Computed values

crystal  space group  system  method  remark  result  expt.
monoclinic Sn2Ge3  Cm, No. 8  -  GFN1-xTB (tight binding)  -  shear modulus (Hill average) 25.93 GPa; Young's modulus (Hill average) 68.92 GPa; Poisson's ratio (Hill average) 0.329; Vickers hardness (empirical estimate) 3.915 GPa; longitudinal speed of sound in a polycrystal 4.291 km/s; transverse speed of sound in a polycrystal 2.166 km/s  -
GaAlNP  P3m1  -  DFT (PBEsol)  doubtful  shear modulus (Hill average) 57.09 GPa; Young's modulus (Hill average) 147.6 GPa; elastic constant C11 192.1 GPa; elastic constant C12 92.21 GPa; elastic constant C13 62.34 GPa; elastic constant C33 248.9 GPa  -
BaSrNb2O6  P4/mmm  -  SevenNet-l3i5 (machine-learned potential)  -  shear modulus (Hill average) 72.64 GPa; Young's modulus (Hill average) 190.5 GPa; elastic constant C11 318.2 GPa; elastic constant C12 94.85 GPa; elastic constant C13 92.56 GPa; elastic constant C33 316.2 GPa  -
trigonal SnSSe  P3m1, No. 156  same cell size and shape as ZrSSe  PBE+D3(BJ)  -  shear modulus (Hill average) 24.24 GPa; Young's modulus (Hill average) 61.39 GPa; elastic constant C11 129.9 GPa; elastic constant C12 37.96 GPa; elastic constant C13 20.26 GPa  -
β-MoSi2  -  -  CHGNet 0.3.0 (machine-learned potential)  -  shear modulus (Hill average) 29.19 GPa; Young's modulus (Hill average) 83.02 GPa; elastic constant C11 221.7 GPa; elastic constant C12 157.5 GPa; elastic constant C13 149.7 GPa; elastic constant C33 239.8 GPa  MoSi2 (I4/mmm): shear modulus 191 GPa, Young's modulus 407 GPa (ceramic, 5% porosity)
alpha-WO3  P4/nmm, No. 129  -  PET-OMAD-S (machine-learned potential)  -  shear modulus (Hill average) 94.73 GPa; Young's modulus (Hill average) 240.3 GPa; energy relative to the Pm-3m structure -16.83 meV/atom  -
NbTi3Si2Ge2  Pmmm  -  PET-OMat-S (machine-learned potential)  -  shear modulus (Hill average) 41.12 GPa; Young's modulus (Hill average) 111.3 GPa  -
tetragonal Sn2SSe  P4/mmm, No. 123  -  DFT (PBEsol)  -  shear modulus (Hill average) 31.92 GPa; Young's modulus (Hill average) 81.07 GPa; elastic constant C11 98.15 GPa; elastic constant C12 62.66 GPa; elastic constant C13 14.15 GPa; elastic constant C33 150.7 GPa  -
orthorhombic Al2PAs  Pmn21, No. 31  -  PBE+D3(BJ)  -  shear modulus (Hill average) 45.22 GPa; Young's modulus (Hill average) 114.1 GPa  -
monoclinic ScYN2  C2/m, No. 12  -  SevenNet-l3i5 (machine-learned potential)  -  shear modulus (Hill average) 116.3 GPa; Young's modulus (Hill average) 285.5 GPa  -
tetragonal CoNiCu2  P4mm, No. 99  -  MACE-MPA-0 (machine-learned potential)  -  shear modulus (Hill average) 71.89 GPa; Young's modulus (Hill average) 187.4 GPa; elastic constant C11 284.8 GPa; elastic constant C12 69.82 GPa; elastic constant C13 124.7 GPa; elastic constant C33 223.0 GPa  -
rhombohedral LaGaB2O6  R3, No. 146  -  DFT (PBE)  -  shear modulus (Hill average) 35.28 GPa; Young's modulus (Hill average) 94.80 GPa; elastic constant C11 204.0 GPa; elastic constant C12 79.00 GPa; elastic constant C13 67.54 GPa  -
AgBiPCl  Pmn21  -  PW91  -  shear modulus (Hill average) 14.50 GPa; Young's modulus (Hill average) 38.17 GPa; Poisson's ratio (Hill average) 0.316; longitudinal speed of sound in a polycrystal 2.910 km/s; transverse speed of sound in a polycrystal 1.509 km/s  -
trigonal ScInGa2S6  P-3m1, No. 164  -  SevenNet-l3i5 (machine-learned potential)  -  shear modulus (Hill average) 21.64 GPa; Young's modulus (Hill average) 59.19 GPa; elastic constant C11 95.50 GPa; elastic constant C12 65.00 GPa; elastic constant C13 63.47 GPa; elastic constant C33 95.11 GPa  -
GaYN2  P3m1  -  PET-OMAD-S (machine-learned potential)  -  shear modulus (Hill average) 35.29 GPa; Young's modulus (Hill average) 97.13 GPa; elastic constant C11 184.7 GPa; elastic constant C12 100.2 GPa; elastic constant C13 107.0 GPa; elastic constant C33 178.3 GPa  -
1T-HfS2  -  -  rev-vdW-DF2  -  shear modulus (Hill average) 29.50 GPa; Young's modulus (Hill average) 72.11 GPa; elastic constant C11 151.3 GPa; elastic constant C12 28.87 GPa; elastic constant C13 11.88 GPa  -